Calculated properties

compound  symmetry  theory  result  measured
SrLaGaO<sub>4</sub> (strontium lanthanum gallate)  I4mm, tetragonal  r²SCAN+rVV10  net spin moment 0.0 μB per atom  -
Ag<sub>3</sub>K<sub>2</sub>RbP<sub>2</sub>  R-3m, rhombohedral  HSEsol  calculated energy gap 1.7 eV  -
HfGa<sub>2</sub>Te<sub>4</sub>  R-3m, rhombohedral  r²SCAN  ρ<sub>calc</sub> 6.02 g/cm3; formation energy with respect to competing phases 10 meV per atom  -
FePO<sub>4</sub> (ferric orthophosphate)  C2, monoclinic  r²SCAN  formation energy per atom -2.1 eV atom⁻¹  FePO4 (phase not stated): formation enthalpy = -299.6 kcal/mol (298 K)